compound	space group	case	functional	remark	result
Ir2Rh	Immm	-	r²SCAN	-	mass density 19.24 g/cm3; avg. NN distance rNN 2.692 Å; cell parameter a 2.708 Å; b-axis lattice constant 3.829 Å; lattice parameter c 8.113 Å; mean Rh-site bond distance (CN = 12) 2.709 Å
HfSnO4	I41/amd	-	HSE	-	computed bandgap energy 4.20 eV
rhombohedral PtNi₂Si₄	No. 166	at a pressure of 6 GPa	BLYP	-	density of states within about 0.2 eV of the Fermi energy 0.289 states/eV per atom
Li3AsO4	I-42m	-	r2SCAN+D3(BJ)	-	computed bandgap energy 5.20 eV
ZnSnBi2	I-42d	-	GGA-PBEsol	-	elastic tensor component C33 55.51 GPa; elastic tensor component C44 20.62 GPa; ν (Hill average) 0.326; longitudinal acoustic velocity (polycrystalline average) 2.885 km/s; polycrystalline transverse sound velocity 1.466 km/s; elastic-constant Debye temperature TD 150.8 K
Sc3InN4	I4/mmm	at 3 GPa	PBEsol on HSE06 bands+SOC	-	electron mobility (directional average, 300 K) 432.0 cm2/V·s; basal-plane electron mobility at room temperature 606.3 cm2/V·s; c-axis component of the electron mobility tensor at room temperature 83.43 cm2/V·s; μh (300 K, directional average) 163.5 cm2/V·s; μh,ab (300 K) 244.6 cm2/V·s; c-axis μp at room temperature 1.515 cm2/V·s
trigonal Zr₂CN₄	No. 164	-	GGA-PBEsol	-	elastic tensor component C33 319.7 GPa; elastic tensor component C44 15.13 GPa; ν (Hill average) 0.408; longitudinal acoustic velocity (polycrystalline average) 6.688 km/s; polycrystalline transverse sound velocity 2.639 km/s; elastic-constant Debye temperature TD 385.1 K
tetragonal Zr₂TiAu	No. 123	-	PET-OMat-S (machine-learned potential)	-	B0 108 GPa
trigonal SrAg₂SeTe	No. 156	-	GGA-PBEsol	doubtful: the gap is so narrow that the bands may be inverted	hole effective mass (harmonic mean over directions) 0.138 m_0
tetragonal LiBaP	No. 129	-	HSE	-	computed lowest direct bandgap 0.856 eV
monoclinic Sn₂Si₃C₃	No. 6	-0.5% biaxial strain parallel to (100)	r²SCAN	-	distance from tin to the furthest atom in its first coordination sphere 3.323 Å; strain component in the direction normal to (100) 0.296 %
rhombohedral CaTaP₂	No. 166	-	r²SCAN	-	formation energy per atom -1.06 eV/atom